Relaxed structures from a DFT study of the etch step (*N)3SiF + HF(g) + HF(g) → (*N)2SiF2 + *NH + HF(g) (HF breaking the Si-N back bond, with a second HF as the proton's relay) on amorphous Si3N4 with 4.3 NH2 and 4.3 NH per nm²

They can include metastable forms, forms that only their symmetry keeps from distorting, and reference structures, such as a clean host or a free molecule. Many lattices were held, and may come from another functional. Learned potentials proposed many of the starting structures, and made any amorphous part.

A slab (3 F, 28 H, 45 N and 31 Si atoms), relaxed in r2SCAN+rVV10 with the first 39 atoms held:
107
Lattice="10.7284 0 0 0.5929 10.8538 0 0 0 22.5" pbc="T T F"
H 2.188 4.547 6
H 5.754 2.33 6.18
H 10.494 4.261 6.169
H 3.997 7.335 6.398
H 6.981 8.052 6.418
H 3.483 2.948 6.589
H 6.258 10.457 6.727
H 5.228 4.859 6.786
Si 1.007 4.577 6.898
H 1.956 8.568 7.009
H 10.335 1.802 7.179
N 3.734 6.919 7.282
Si 5.192 1.868 7.478
N 3.711 2.662 7.536
N 8.811 6.255 7.483
H 2.967 10.382 7.474
N 5.474 0.144 7.553
H 8.732 0.884 7.606
H 11.187 8.916 7.608
N 0.959 6.191 7.706
Si 7.428 7.49 7.714
N 8.138 0.096 7.828
Si 4.791 5.75 7.882
Si 2.231 7.385 7.867
N 10.335 8.554 8.019
N 1.193 3.546 8.275
Si 10.277 6.88 8.401
N 3.258 10.443 8.433
Si 10.619 2.415 8.501
N 6.178 6.616 8.522
Si 6.697 0.455 8.707
N 6.376 2.136 8.839
Si 2.889 3.427 8.774
Si 9.291 9.658 8.783
Si 8.696 4.95 8.914
N 7.897 8.588 8.904
N 9.094 3.269 8.985
N 3.942 4.813 9.137
N 2.371 7.853 9.543
Si 2.265 0.792 9.624
N 0.541 1.155 9.598
Si 3.485 9.259 9.632
Si 7.498 3.03 9.843
N 9.795 5.969 9.782
N 7.274 4.741 9.889
N 3.087 2.257 9.991
N 4.978 8.622 9.993
Si 6.634 8.914 10.034
Si 6.426 6.201 10.218
N 7.096 10.529 10.334
N 9.641 10.53 10.314
Si 3.927 5.091 10.825
N 3.432 10.557 10.813
Si 10.52 0.257 10.908
Si 1.971 7.059 11.102
N 7.029 7.594 11.104
N 5.013 6.282 11.246
N 2.301 5.335 11.272
Si 10.026 5.738 11.437
N 7.798 2.472 11.471
Si 8.413 10.321 11.498
Si 3.669 2.448 11.609
N 4.648 3.789 11.595
Si 4.711 7.943 11.615
N 0.969 9.668 11.596
N 10.521 4.099 11.775
N 0.387 7.032 11.759
N 3.039 7.99 12.137
N 4.744 1.271 12.244
Si 9.432 2.794 12.3
N 8.97 8.854 12.347
Si 4.388 10.703 12.269
N 10.456 1.314 12.35
Si 1.438 4.252 12.375
Si 10.641 8.556 12.41
Si 6.457 1.775 12.548
H 5.111 4.003 12.477
N 8.711 6.011 12.494
N 2.223 2.701 12.553
Si 7.92 7.509 12.552
N 5.256 9.274 12.594
Si 2.146 9.357 12.834
N 7.358 0.365 12.873
Si 1.322 1.398 13.218
H 8.608 5.348 13.256
N 2.938 10.831 13.317
H 5.807 9.11 13.435
H 7.902 10.702 13.739
N 6.235 2.893 13.823
H 9.671 0.53 13.888
N 9.1 3.255 13.938
N 0.861 8.805 13.854
N 1.333 4.86 13.984
N 7.074 7.679 14.042
H 1.139 5.846 14.105
H 7.043 3.392 14.174
H 9.923 3.717 14.329
H 6.481 6.92 14.356
H 5.548 2.685 14.534
H 8.845 2.507 14.575
H 2.03 4.55 14.646
F 0.921 1.798 14.706
H 0.912 8.21 14.667
F 9.377 0.328 14.784
H 7.666 7.993 14.807
H 9.687 9.629 15.275
F 9.275 8.88 15.68

A slab (3 F, 28 H, 45 N and 31 Si atoms), relaxed in r2SCAN+rVV10 with the first 39 atoms held:
107
Lattice="10.7284 0 0 0.5929 10.8538 0 0 0 22.5" pbc="T T F"
H 2.188 4.547 6
H 5.754 2.33 6.18
H 10.494 4.261 6.169
H 3.997 7.335 6.398
H 6.981 8.052 6.418
H 3.483 2.948 6.589
H 6.258 10.457 6.727
H 5.228 4.859 6.786
Si 1.007 4.577 6.898
H 1.956 8.568 7.009
H 10.335 1.802 7.179
N 3.734 6.919 7.282
Si 5.192 1.868 7.478
N 3.711 2.662 7.536
N 8.811 6.255 7.483
H 2.967 10.382 7.474
N 5.474 0.144 7.553
H 8.732 0.884 7.606
H 11.187 8.916 7.608
N 0.959 6.191 7.706
Si 7.428 7.49 7.714
N 8.138 0.096 7.828
Si 4.791 5.75 7.882
Si 2.231 7.385 7.867
N 10.335 8.554 8.019
N 1.193 3.546 8.275
Si 10.277 6.88 8.401
N 3.258 10.443 8.433
Si 10.619 2.415 8.501
N 6.178 6.616 8.522
Si 6.697 0.455 8.707
N 6.376 2.136 8.839
Si 2.889 3.427 8.774
Si 9.291 9.658 8.783
Si 8.696 4.95 8.914
N 7.897 8.588 8.904
N 9.094 3.269 8.985
N 3.942 4.813 9.137
N 2.371 7.853 9.543
Si 2.281 0.791 9.627
N 0.55 1.166 9.623
Si 3.486 9.255 9.635
Si 7.498 3.036 9.842
N 9.795 5.97 9.783
N 7.271 4.744 9.879
N 3.092 2.259 9.989
N 4.979 8.618 9.989
Si 6.632 8.913 10.032
Si 6.426 6.203 10.219
N 7.094 10.528 10.33
N 9.639 10.526 10.307
Si 3.93 5.087 10.826
N 3.437 10.557 10.816
Si 10.531 0.211 10.871
Si 1.978 7.058 11.105
N 7.016 7.6 11.115
N 5.014 6.276 11.242
N 2.303 5.329 11.269
Si 10.029 5.751 11.436
N 7.804 2.516 11.481
Si 8.402 10.295 11.501
Si 3.678 2.444 11.604
N 4.647 3.789 11.606
Si 4.73 7.937 11.62
N 0.982 9.666 11.613
N 10.526 4.104 11.776
N 0.398 7.029 11.766
N 3.052 7.991 12.13
N 4.747 1.267 12.23
Si 9.393 2.867 12.303
N 8.993 8.834 12.303
Si 4.407 10.692 12.266
N 10.44 1.301 12.374
Si 1.445 4.259 12.382
Si 10.651 8.552 12.438
N 2.216 2.692 12.542
H 5.119 3.995 12.486
N 8.696 5.998 12.48
Si 6.457 1.751 12.552
Si 7.929 7.515 12.56
N 5.255 9.264 12.604
N 7.282 0.299 12.853
Si 2.163 9.344 12.859
H 9.919 0.761 13.142
Si 1.388 1.394 13.267
H 8.655 5.396 13.296
N 2.963 10.822 13.329
H 5.902 9.146 13.382
H 7.852 0.205 13.707
N 6.253 2.865 13.83
N 0.889 8.784 13.855
N 9.113 3.196 13.969
N 1.354 4.868 13.985
H 1.201 5.862 14.11
N 7.144 7.728 14.061
H 7.089 3.323 14.182
H 9.915 3.69 14.361
H 8.966 2.362 14.543
H 6.615 6.979 14.485
F 9.267 0.329 14.579
H 5.617 2.605 14.572
F 0.933 1.795 14.726
H 2.023 4.525 14.66
H 7.724 8.209 14.752
H 0.808 8.426 14.792
H 9.547 9.99 15.171
F 9.237 9.117 15.557

A slab (3 F, 28 H, 45 N and 31 Si atoms), relaxed in r2SCAN+rVV10 with the first 39 atoms held:
107
Lattice="10.7284 0 0 0.5929 10.8538 0 0 0 22.5" pbc="T T F"
H 2.188 4.547 6
H 5.754 2.33 6.18
H 10.494 4.261 6.169
H 3.997 7.335 6.398
H 6.981 8.052 6.418
H 3.483 2.948 6.589
H 6.258 10.457 6.727
H 5.228 4.859 6.786
Si 1.007 4.577 6.898
H 1.956 8.568 7.009
H 10.335 1.802 7.179
N 3.734 6.919 7.282
Si 5.192 1.868 7.478
N 3.711 2.662 7.536
N 8.811 6.255 7.483
H 2.967 10.382 7.474
N 5.474 0.144 7.553
H 8.732 0.884 7.606
H 11.187 8.916 7.608
N 0.959 6.191 7.706
Si 7.428 7.49 7.714
N 8.138 0.096 7.828
Si 4.791 5.75 7.882
Si 2.231 7.385 7.867
N 10.335 8.554 8.019
N 1.193 3.546 8.275
Si 10.277 6.88 8.401
N 3.258 10.443 8.433
Si 10.619 2.415 8.501
N 6.178 6.616 8.522
Si 6.697 0.455 8.707
N 6.376 2.136 8.839
Si 2.889 3.427 8.774
Si 9.291 9.658 8.783
Si 8.696 4.95 8.914
N 7.897 8.588 8.904
N 9.094 3.269 8.985
N 3.942 4.813 9.137
N 2.371 7.853 9.543
Si 2.282 0.792 9.627
N 0.552 1.168 9.626
Si 3.486 9.256 9.636
Si 7.496 3.035 9.842
N 9.796 5.969 9.782
N 7.271 4.742 9.881
N 3.1 2.256 9.985
N 4.981 8.626 9.998
Si 6.637 8.912 10.036
Si 6.426 6.202 10.219
N 7.101 10.528 10.327
N 9.643 10.53 10.308
Si 3.927 5.09 10.825
N 3.432 10.558 10.819
Si 10.533 0.218 10.877
Si 1.973 7.06 11.106
N 7.025 7.592 11.107
N 5.011 6.28 11.24
N 2.298 5.332 11.265
Si 10.024 5.748 11.437
N 7.8 2.501 11.478
Si 8.41 10.311 11.501
Si 3.684 2.444 11.601
N 4.647 3.792 11.603
Si 4.725 7.938 11.622
N 0.971 9.671 11.627
N 10.521 4.101 11.777
N 0.39 7.032 11.766
N 3.047 7.993 12.135
N 4.749 1.267 12.239
Si 9.389 2.863 12.309
N 8.975 8.84 12.311
Si 4.404 10.696 12.268
N 10.444 1.306 12.382
Si 1.445 4.256 12.375
Si 10.637 8.552 12.441
N 2.216 2.69 12.525
H 5.121 3.998 12.483
N 8.691 5.993 12.48
Si 6.466 1.76 12.568
Si 7.92 7.508 12.564
N 5.271 9.271 12.597
N 7.363 0.354 12.86
Si 2.154 9.344 12.865
H 9.919 0.77 13.141
Si 1.396 1.402 13.275
H 8.661 5.396 13.3
N 2.96 10.819 13.336
H 5.787 9.104 13.458
N 6.234 2.885 13.833
H 7.979 10.716 13.761
N 0.877 8.776 13.863
N 9.103 3.192 13.972
N 1.371 4.87 13.978
H 1.274 5.87 14.102
N 7.136 7.685 14.065
H 7.073 3.316 14.211
H 9.897 3.699 14.365
H 8.978 2.349 14.541
H 5.577 2.628 14.558
H 6.745 6.897 14.56
F 9.503 0.428 14.73
F 0.993 1.853 14.733
H 2.004 4.483 14.663
H 7.561 8.373 14.696
H 0.867 8.327 14.764
H 9.27 10.55 15.06
F 8.369 9.907 15.274

A slab (3 F, 28 H, 45 N and 31 Si atoms), relaxed in r2SCAN+rVV10 with the first 39 atoms held:
107
Lattice="10.7284 0 0 0.5929 10.8538 0 0 0 22.5" pbc="T T F"
H 2.188 4.547 6
H 5.754 2.33 6.18
H 10.494 4.261 6.169
H 3.997 7.335 6.398
H 6.981 8.052 6.418
H 3.483 2.948 6.589
H 6.258 10.457 6.727
H 5.228 4.859 6.786
Si 1.007 4.577 6.898
H 1.956 8.568 7.009
H 10.335 1.802 7.179
N 3.734 6.919 7.282
Si 5.192 1.868 7.478
N 3.711 2.662 7.536
N 8.811 6.255 7.483
H 2.967 10.382 7.474
N 5.474 0.144 7.553
H 8.732 0.884 7.606
H 11.187 8.916 7.608
N 0.959 6.191 7.706
Si 7.428 7.49 7.714
N 8.138 0.096 7.828
Si 4.791 5.75 7.882
Si 2.231 7.385 7.867
N 10.335 8.554 8.019
N 1.193 3.546 8.275
Si 10.277 6.88 8.401
N 3.258 10.443 8.433
Si 10.619 2.415 8.501
N 6.178 6.616 8.522
Si 6.697 0.455 8.707
N 6.376 2.136 8.839
Si 2.889 3.427 8.774
Si 9.291 9.658 8.783
Si 8.696 4.95 8.914
N 7.897 8.588 8.904
N 9.094 3.269 8.985
N 3.942 4.813 9.137
N 2.371 7.853 9.543
Si 2.287 0.792 9.623
N 0.553 1.16 9.606
Si 3.492 9.256 9.64
Si 7.492 3.038 9.837
N 9.806 5.964 9.78
N 7.269 4.741 9.876
N 3.088 2.26 9.99
N 4.986 8.64 10.033
Si 6.648 8.899 10.048
Si 6.424 6.204 10.219
N 7.105 10.521 10.343
N 9.639 10.516 10.313
Si 10.539 0.206 10.843
Si 3.926 5.096 10.829
N 3.425 10.56 10.818
Si 1.971 7.063 11.115
N 7.062 7.572 11.084
N 5.006 6.292 11.234
N 2.295 5.334 11.278
Si 10.028 5.754 11.435
N 7.801 2.503 11.47
Si 8.409 10.309 11.515
Si 3.698 2.438 11.6
N 4.637 3.799 11.61
N 0.956 9.675 11.631
Si 4.719 7.942 11.655
N 10.529 4.1 11.772
N 0.385 7.045 11.774
N 4.778 1.256 12.195
N 3.034 7.991 12.154
N 10.447 1.316 12.336
Si 9.376 2.878 12.281
Si 4.43 10.686 12.258
Si 1.445 4.245 12.381
Si 10.612 8.559 12.447
N 8.936 8.839 12.357
N 2.225 2.68 12.547
H 5.098 3.987 12.504
N 8.707 5.983 12.48
Si 6.469 1.772 12.589
Si 7.881 7.471 12.585
N 5.299 9.258 12.63
N 7.475 0.415 12.895
Si 2.149 9.349 12.863
H 9.873 0.753 12.987
Si 1.408 1.377 13.261
H 8.688 5.362 13.284
N 2.975 10.811 13.322
H 5.346 9.147 13.667
H 7.83 10.721 13.72
N 6.208 2.948 13.801
N 9.106 3.235 13.939
N 0.84 8.843 13.879
N 1.328 4.81 14
H 6.999 3.517 14.071
H 1.066 5.778 14.137
N 7.077 7.375 14.06
H 9.949 3.599 14.382
H 8.687 2.535 14.54
H 6.982 6.473 14.5
H 5.742 2.548 14.612
H 2.083 4.571 14.629
H 6.608 8.102 14.605
F 0.838 1.699 14.703
H 0.886 8.312 14.736
F 5.632 0.519 15.022
H 5.857 10.368 15.233
F 5.491 9.236 15.304

A slab (3 F, 28 H, 45 N and 31 Si atoms), relaxed in r2SCAN+rVV10 with the first 39 atoms held:
107
Lattice="10.7284 0 0 0.5929 10.8538 0 0 0 22.5" pbc="T T F"
H 2.188 4.547 6
H 5.754 2.33 6.18
H 10.494 4.261 6.169
H 3.997 7.335 6.398
H 6.981 8.052 6.418
H 3.483 2.948 6.589
H 6.258 10.457 6.727
H 5.228 4.859 6.786
Si 1.007 4.577 6.898
H 1.956 8.568 7.009
H 10.335 1.802 7.179
N 3.734 6.919 7.282
Si 5.192 1.868 7.478
N 3.711 2.662 7.536
N 8.811 6.255 7.483
H 2.967 10.382 7.474
N 5.474 0.144 7.553
H 8.732 0.884 7.606
H 11.187 8.916 7.608
N 0.959 6.191 7.706
Si 7.428 7.49 7.714
N 8.138 0.096 7.828
Si 4.791 5.75 7.882
Si 2.231 7.385 7.867
N 10.335 8.554 8.019
N 1.193 3.546 8.275
Si 10.277 6.88 8.401
N 3.258 10.443 8.433
Si 10.619 2.415 8.501
N 6.178 6.616 8.522
Si 6.697 0.455 8.707
N 6.376 2.136 8.839
Si 2.889 3.427 8.774
Si 9.291 9.658 8.783
Si 8.696 4.95 8.914
N 7.897 8.588 8.904
N 9.094 3.269 8.985
N 3.942 4.813 9.137
N 2.371 7.853 9.543
Si 2.288 0.792 9.623
N 0.554 1.161 9.606
Si 3.493 9.254 9.638
Si 7.494 3.038 9.834
N 9.805 5.965 9.78
N 7.268 4.741 9.874
N 3.09 2.26 9.992
N 4.984 8.628 10.021
Si 6.644 8.903 10.047
Si 6.425 6.202 10.219
N 7.104 10.524 10.336
N 9.638 10.522 10.312
Si 10.539 0.208 10.842
Si 3.928 5.093 10.83
N 3.428 10.558 10.815
Si 1.975 7.061 11.114
N 7.051 7.577 11.09
N 5.011 6.285 11.242
N 2.299 5.333 11.281
Si 10.031 5.749 11.434
N 7.809 2.506 11.467
Si 8.406 10.317 11.514
Si 3.696 2.437 11.604
N 4.641 3.795 11.608
N 0.961 9.671 11.618
Si 4.732 7.94 11.653
N 10.533 4.099 11.774
N 0.389 7.04 11.777
N 3.044 7.994 12.149
N 4.777 1.258 12.203
N 10.448 1.312 12.337
Si 9.383 2.877 12.283
N 8.945 8.84 12.344
Si 4.422 10.695 12.255
Si 1.449 4.245 12.386
Si 10.618 8.56 12.439
N 2.224 2.678 12.549
H 5.106 3.982 12.499
N 8.697 5.973 12.467
Si 6.482 1.778 12.567
Si 7.901 7.476 12.576
N 5.297 9.275 12.599
N 7.454 0.406 12.896
Si 2.152 9.351 12.851
H 9.873 0.749 12.987
Si 1.41 1.377 13.27
H 8.696 5.384 13.295
N 2.971 10.81 13.319
H 5.711 9.29 13.541
H 7.742 10.683 13.701
N 6.198 2.905 13.813
N 9.105 3.223 13.941
N 0.845 8.847 13.87
N 1.34 4.811 14.004
N 7.125 7.467 14.071
H 6.977 3.448 14.158
H 1.117 5.787 14.154
H 9.941 3.597 14.389
H 8.702 2.506 14.535
H 6.755 6.623 14.478
H 5.615 2.524 14.562
H 6.953 8.306 14.626
F 0.833 1.696 14.708
H 2.051 4.511 14.658
H 0.885 8.322 14.731
F 6.594 10.039 14.884
H 5.284 0.247 15.26
F 4.75 1.09 15.443

A slab (3 F, 28 H, 45 N and 31 Si atoms), relaxed in r2SCAN+rVV10 with the first 39 atoms held:
107
Lattice="10.7284 0 0 0.5929 10.8538 0 0 0 22.5" pbc="T T F"
H 2.188 4.547 6
H 5.754 2.33 6.18
H 10.494 4.261 6.169
H 3.997 7.335 6.398
H 6.981 8.052 6.418
H 3.483 2.948 6.589
H 6.258 10.457 6.727
H 5.228 4.859 6.786
Si 1.007 4.577 6.898
H 1.956 8.568 7.009
H 10.335 1.802 7.179
N 3.734 6.919 7.282
Si 5.192 1.868 7.478
N 3.711 2.662 7.536
N 8.811 6.255 7.483
H 2.967 10.382 7.474
N 5.474 0.144 7.553
H 8.732 0.884 7.606
H 11.187 8.916 7.608
N 0.959 6.191 7.706
Si 7.428 7.49 7.714
N 8.138 0.096 7.828
Si 4.791 5.75 7.882
Si 2.231 7.385 7.867
N 10.335 8.554 8.019
N 1.193 3.546 8.275
Si 10.277 6.88 8.401
N 3.258 10.443 8.433
Si 10.619 2.415 8.501
N 6.178 6.616 8.522
Si 6.697 0.455 8.707
N 6.376 2.136 8.839
Si 2.889 3.427 8.774
Si 9.291 9.658 8.783
Si 8.696 4.95 8.914
N 7.897 8.588 8.904
N 9.094 3.269 8.985
N 3.942 4.813 9.137
N 2.371 7.853 9.543
Si 2.288 0.792 9.623
N 0.554 1.162 9.606
Si 3.493 9.255 9.638
Si 7.494 3.038 9.834
N 9.805 5.964 9.78
N 7.269 4.741 9.874
N 3.089 2.261 9.991
N 4.984 8.628 10.021
Si 6.644 8.903 10.047
Si 6.425 6.203 10.219
N 7.105 10.524 10.336
N 9.638 10.523 10.312
Si 10.539 0.209 10.843
Si 3.929 5.092 10.83
N 3.426 10.558 10.816
Si 1.976 7.061 11.113
N 7.05 7.577 11.093
N 5.011 6.285 11.242
N 2.299 5.332 11.281
Si 10.031 5.749 11.433
N 7.808 2.507 11.468
Si 8.407 10.318 11.514
Si 3.698 2.435 11.602
N 4.641 3.795 11.608
N 0.96 9.673 11.621
Si 4.732 7.94 11.653
N 10.533 4.099 11.776
N 0.39 7.039 11.776
N 3.044 7.992 12.15
N 4.778 1.256 12.199
N 10.447 1.313 12.338
Si 9.381 2.878 12.284
N 8.947 8.841 12.343
Si 4.421 10.694 12.257
Si 1.45 4.243 12.384
Si 10.618 8.559 12.437
N 2.225 2.676 12.546
H 5.104 3.981 12.502
N 8.697 5.974 12.467
Si 6.481 1.778 12.57
Si 7.903 7.478 12.577
N 5.296 9.274 12.601
N 7.454 0.406 12.896
Si 2.151 9.348 12.853
H 9.871 0.751 12.987
Si 1.41 1.377 13.269
H 8.698 5.387 13.296
N 2.969 10.808 13.319
H 5.714 9.288 13.541
H 7.744 10.685 13.703
N 6.194 2.902 13.817
N 9.104 3.226 13.941
N 0.844 8.84 13.871
N 1.347 4.803 14.005
N 7.142 7.475 14.08
H 6.965 3.455 14.162
H 1.118 5.778 14.157
H 9.941 3.597 14.389
H 8.693 2.516 14.537
H 6.749 6.64 14.482
H 5.609 2.518 14.564
H 2.076 4.512 14.643
H 6.973 8.318 14.63
F 0.836 1.699 14.708
H 0.883 8.295 14.719
F 6.592 10.044 14.89
H 5.265 0.237 15.244
F 4.715 1.078 15.405

A slab (3 F, 28 H, 45 N and 31 Si atoms), relaxed in r2SCAN+rVV10 with the first 39 atoms held:
107
Lattice="10.7284 0 0 0.5929 10.8538 0 0 0 22.5" pbc="T T F"
H 2.188 4.547 6
H 5.754 2.33 6.18
H 10.494 4.261 6.169
H 3.997 7.335 6.398
H 6.981 8.052 6.418
H 3.483 2.948 6.589
H 6.258 10.457 6.727
H 5.228 4.859 6.786
Si 1.007 4.577 6.898
H 1.956 8.568 7.009
H 10.335 1.802 7.179
N 3.734 6.919 7.282
Si 5.192 1.868 7.478
N 3.711 2.662 7.536
N 8.811 6.255 7.483
H 2.967 10.382 7.474
N 5.474 0.144 7.553
H 8.732 0.884 7.606
H 11.187 8.916 7.608
N 0.959 6.191 7.706
Si 7.428 7.49 7.714
N 8.138 0.096 7.828
Si 4.791 5.75 7.882
Si 2.231 7.385 7.867
N 10.335 8.554 8.019
N 1.193 3.546 8.275
Si 10.277 6.88 8.401
N 3.258 10.443 8.433
Si 10.619 2.415 8.501
N 6.178 6.616 8.522
Si 6.697 0.455 8.707
N 6.376 2.136 8.839
Si 2.889 3.427 8.774
Si 9.291 9.658 8.783
Si 8.696 4.95 8.914
N 7.897 8.588 8.904
N 9.094 3.269 8.985
N 3.942 4.813 9.137
N 2.371 7.853 9.543
Si 2.254 0.786 9.634
N 0.538 1.15 9.578
Si 3.498 9.253 9.631
Si 7.471 3.049 9.83
N 9.809 5.967 9.785
N 7.271 4.75 9.864
N 3.056 2.265 10.005
N 4.999 8.636 10.018
Si 6.665 8.904 10.052
Si 6.442 6.205 10.211
N 7.11 10.528 10.348
N 9.657 10.451 10.303
Si 3.937 5.09 10.829
N 3.438 10.553 10.827
Si 10.494 0.289 10.883
Si 1.992 7.065 11.136
N 7.102 7.564 11.076
N 5.027 6.283 11.237
N 2.323 5.326 11.345
Si 10.063 5.772 11.44
N 7.713 2.56 11.469
Si 8.436 10.329 11.516
Si 3.714 2.444 11.583
N 4.694 3.783 11.552
Si 4.724 7.928 11.621
N 0.984 9.784 11.701
N 10.539 4.125 11.799
N 0.4 7.093 11.765
N 4.795 1.261 12.193
N 10.217 1.397 12.157
N 3.062 8.022 12.155
Si 4.51 10.656 12.197
Si 9.351 2.869 12.256
H 5.138 3.993 12.446
Si 1.444 4.188 12.428
N 8.972 8.872 12.412
Si 6.474 1.805 12.547
N 8.745 6.008 12.505
Si 10.667 8.614 12.465
N 5.405 9.234 12.548
Si 7.934 7.497 12.562
N 2.342 2.68 12.659
N 7.418 0.423 12.885
Si 2.199 9.42 12.875
H 10.107 0.896 13.034
H 8.677 5.347 13.273
N 3.218 10.725 13.427
H 5.518 9.091 13.546
H 7.858 10.721 13.717
N 6.19 2.9 13.835
Si 2.222 1.473 13.871
N 9.066 3.25 13.928
N 0.92 8.84 13.906
N 7.054 7.482 14.042
N 1.289 4.76 14.052
H 6.964 3.44 14.2
H 0.811 5.646 14.165
H 9.936 3.566 14.356
H 8.699 2.493 14.495
H 5.499 2.669 14.533
H 6.957 6.603 14.53
H 2.131 4.765 14.615
F 0.878 1.542 14.705
H 1.038 8.167 14.651
H 7.153 8.239 14.703
F 3.342 1.819 15.007
H 4.484 0.48 15.214
F 5.828 10.774 15.256

A slab (3 F, 28 H, 45 N and 31 Si atoms), relaxed in r2SCAN+rVV10 with the first 39 atoms held:
107
Lattice="10.7284 0 0 0.5929 10.8538 0 0 0 22.5" pbc="T T F"
H 2.188 4.547 6
H 5.754 2.33 6.18
H 10.494 4.261 6.169
H 3.997 7.335 6.398
H 6.981 8.052 6.418
H 3.483 2.948 6.589
H 6.258 10.457 6.727
H 5.228 4.859 6.786
Si 1.007 4.577 6.898
H 1.956 8.568 7.009
H 10.335 1.802 7.179
N 3.734 6.919 7.282
Si 5.192 1.868 7.478
N 3.711 2.662 7.536
N 8.811 6.255 7.483
H 2.967 10.382 7.474
N 5.474 0.144 7.553
H 8.732 0.884 7.606
H 11.187 8.916 7.608
N 0.959 6.191 7.706
Si 7.428 7.49 7.714
N 8.138 0.096 7.828
Si 4.791 5.75 7.882
Si 2.231 7.385 7.867
N 10.335 8.554 8.019
N 1.193 3.546 8.275
Si 10.277 6.88 8.401
N 3.258 10.443 8.433
Si 10.619 2.415 8.501
N 6.178 6.616 8.522
Si 6.697 0.455 8.707
N 6.376 2.136 8.839
Si 2.889 3.427 8.774
Si 9.291 9.658 8.783
Si 8.696 4.95 8.914
N 7.897 8.588 8.904
N 9.094 3.269 8.985
N 3.942 4.813 9.137
N 2.371 7.853 9.543
Si 2.261 0.797 9.612
N 0.54 1.13 9.551
Si 3.481 9.259 9.631
Si 7.498 3.029 9.841
N 9.794 5.972 9.784
N 7.273 4.741 9.889
N 3.083 2.256 9.993
N 4.979 8.637 10.001
Si 6.64 8.918 10.037
Si 6.424 6.198 10.216
N 7.101 10.532 10.345
N 9.642 10.509 10.313
Si 3.918 5.093 10.826
N 3.408 10.561 10.821
Si 10.522 0.256 10.879
Si 1.963 7.058 11.101
N 7.022 7.596 11.108
N 5.01 6.282 11.24
N 2.291 5.338 11.269
Si 10.03 5.745 11.441
N 7.799 2.463 11.46
Si 8.422 10.336 11.514
Si 3.659 2.45 11.619
N 4.627 3.795 11.607
Si 4.714 7.939 11.613
N 0.97 9.679 11.607
N 10.521 4.115 11.788
N 11.109 7.049 11.763
N 3.041 7.986 12.134
N 4.749 1.274 12.238
N 10.477 1.349 12.241
Si 4.41 10.707 12.235
Si 9.437 2.779 12.275
Si 1.439 4.249 12.383
Si 10.636 8.572 12.426
N 8.961 8.859 12.371
N 2.204 2.684 12.547
H 5.105 4.002 12.484
N 8.713 6.016 12.5
Si 6.465 1.79 12.567
Si 7.918 7.508 12.551
N 5.252 9.275 12.597
Si 2.145 9.34 12.826
N 7.384 0.386 12.895
Si 1.249 1.401 13.164
H 8.602 5.339 13.248
N 2.944 10.829 13.331
H 5.778 9.119 13.453
N 6.228 2.906 13.822
H 7.93 10.713 13.755
N 9.106 3.201 13.923
N 0.869 8.808 13.868
N 1.396 4.815 14.005
N 7.045 7.646 14.037
H 7.021 3.417 14.185
H 1.247 5.799 14.18
H 9.931 3.627 14.344
H 6.482 6.859 14.337
H 8.82 2.433 14.521
H 5.454 2.806 14.471
H 2.084 4.427 14.639
H 2.893 0.096 14.673
F 0.834 1.7 14.671
H 0.952 8.179 14.653
H 7.579 7.99 14.825
F 3.797 2.723 15.512
F 3.404 0.282 15.558
H 3.613 1.782 15.595

A slab (3 F, 28 H, 45 N and 31 Si atoms), relaxed in r2SCAN+rVV10 with the first 39 atoms held:
107
Lattice="10.7284 0 0 0.5929 10.8538 0 0 0 22.5" pbc="T T F"
H 2.188 4.547 6
H 5.754 2.33 6.18
H 10.494 4.261 6.169
H 3.997 7.335 6.398
H 6.981 8.052 6.418
H 3.483 2.948 6.589
H 6.258 10.457 6.727
H 5.228 4.859 6.786
Si 1.007 4.577 6.898
H 1.956 8.568 7.009
H 10.335 1.802 7.179
N 3.734 6.919 7.282
Si 5.192 1.868 7.478
N 3.711 2.662 7.536
N 8.811 6.255 7.483
H 2.967 10.382 7.474
N 5.474 0.144 7.553
H 8.732 0.884 7.606
H 11.187 8.916 7.608
N 0.959 6.191 7.706
Si 7.428 7.49 7.714
N 8.138 0.096 7.828
Si 4.791 5.75 7.882
Si 2.231 7.385 7.867
N 10.335 8.554 8.019
N 1.193 3.546 8.275
Si 10.277 6.88 8.401
N 3.258 10.443 8.433
Si 10.619 2.415 8.501
N 6.178 6.616 8.522
Si 6.697 0.455 8.707
N 6.376 2.136 8.839
Si 2.889 3.427 8.774
Si 9.291 9.658 8.783
Si 8.696 4.95 8.914
N 7.897 8.588 8.904
N 9.094 3.269 8.985
N 3.942 4.813 9.137
N 2.371 7.853 9.543
N 0.533 1.118 9.539
Si 2.253 0.788 9.615
Si 3.491 9.26 9.632
Si 7.504 3.027 9.837
N 9.8 5.965 9.783
N 7.272 4.737 9.888
N 3.034 2.272 10.018
N 4.985 8.631 10.009
Si 6.646 8.913 10.045
Si 6.429 6.2 10.216
N 7.102 10.53 10.345
N 9.64 10.508 10.317
Si 3.924 5.104 10.826
N 3.431 10.564 10.81
Si 10.528 0.243 10.874
Si 1.964 7.07 11.107
N 7.05 7.583 11.095
N 5.016 6.289 11.246
N 2.302 5.345 11.286
N 7.822 2.451 11.448
Si 10.036 5.74 11.437
Si 8.42 10.334 11.52
Si 3.68 2.449 11.605
N 4.631 3.801 11.597
Si 4.707 7.947 11.625
N 0.966 9.663 11.598
N 10.548 4.109 11.791
N 11.109 7.045 11.767
N 3.038 7.992 12.146
N 4.755 1.278 12.231
N 10.52 1.357 12.224
Si 9.459 2.769 12.267
Si 4.392 10.711 12.266
Si 1.446 4.281 12.412
Si 10.629 8.571 12.428
N 8.952 8.856 12.382
H 5.158 3.99 12.451
N 8.715 5.996 12.491
Si 6.478 1.788 12.551
Si 7.918 7.493 12.552
N 5.271 9.282 12.592
N 2.272 2.717 12.68
Si 2.141 9.358 12.837
N 7.399 0.396 12.904
Si 1.259 1.358 13.193
H 8.629 5.338 13.258
N 2.932 10.836 13.304
H 5.658 9.122 13.516
H 7.839 10.696 13.737
N 6.273 2.981 13.75
N 9.125 3.182 13.917
N 0.856 8.819 13.867
H 3.057 2.76 14.032
N 1.346 4.902 14.014
N 7.042 7.58 14.035
H 7.115 3.441 14.08
H 1.131 5.887 14.106
H 9.941 3.623 14.34
H 6.562 6.751 14.362
H 8.856 2.402 14.509
H 5.572 2.852 14.465
F 0.799 1.707 14.677
H 2.052 4.634 14.687
H 0.928 8.23 14.683
H 7.5 8.036 14.813
F 3.553 2.688 14.909
H 4.265 1.146 15.13
F 4.875 0.431 15.203
